Simulation summary

When a surface Hf atom (bonded to 6 O, and to N of the adsorbate; 0.8 Å below the adsorbate-free surface's top heavy atom) beside intact adsorbed SiH3(NiPr2) on clean m-HfO2(-111) (0.76 nm⁻² coverage) is calculated with r²SCAN ΔSCF on r²SCAN+rVV10 geometries (remark: its lab check passed, but had no case like this; its calibration, in a metal, may not carry over; at best metastable, as a reacted form is lower; less sure for a transition metal in a compound), the Hf 4f7/2 core ionization energy (relative to the vacuum level of the surface with no adsorbate, calibrated using one experimental peak) is 21.53 eV.